Computed values

compound, space group, system, functional, result
Zr3MgN, Pm-3m, "zirconium-site bismuth, 1 out of 24", DFT-HSE06, density of states within about 0.4 eV of the Fermi level 0.457 states/eV per atom
Nb5SiAs2, I4/mcm, -, r²SCAN-L, density of states within about 0.4 eV of the Fermi level 0.551 states/eV per atom
AlMoW2, Ama2, -, DFT-HSE06, density of states within about 0.4 eV of the Fermi level 0.321 states/eV per atom
PbSi5Ge6, P3m1, -, AM05, density of states within about 0.4 eV of the Fermi level 0.176 states/eV per atom
Ti3MgC, Pm-3m, "magnesium-site tin, 1 out of 8", r²SCAN+SOC, density of states within about 0.4 eV of the Fermi level 0.589 states/eV per atom
Rh6MnNb, P4/mmm, "neutral rhodium-on-manganese antisite, 32-atom host supercell", SOGGA, density of states within about 0.4 eV of the Fermi level 1.009 states/eV per atom; spin polarisation near the Fermi level 14.50 %; net spin moment of the cell 10.51 μB; largest spin moment on one atom 3.401 μB
CuAg2Mg4, R-3m, "magnesium-site tin (11-fold site), 1 out of 16", MS1, density of states within about 0.4 eV of the Fermi level 0.321 states/eV per atom
Zn11Ca, I41/amd, "zinc-site silver (site 1 of 3), 1 out of 22", DFT-r2SCAN, density of states within about 0.4 eV of the Fermi level 0.194 states/eV per atom